DFT results

formula & symmetry & method & mean atomic volume [Å^3/atom] \\
\hline
Sr$_3$Ga$_2$Cu$_2$O$_5$Se$_2$ & #139 & DFT-PBEsol & 14.7 \\